Calculated properties

DFT-HSE06 gives Ru₂PtNiAl₄ (space group R3̄m) a calculated band-gap energy of 0.00 eV.

DFT-r2SCAN predicts that Nb (niobium) (space group P6₃/mmc) has a calculated band-gap energy of 0.00 eV. Experiment gives Nb (Im-3m) a band gap of 0 eV (a metal, no gap).

DFT-HSE06 predicts that the (100) face of LaNb₂Al₄ (space group I4/mmm) (t_film = 3.5 Å) has a calculated band-gap energy of 0.00 eV.

HSE12s predicts that the (100) face of SrNi₂Si (space group Pmmn) (t_film = 6.0 Å) has a calculated band-gap energy of 0.00 eV.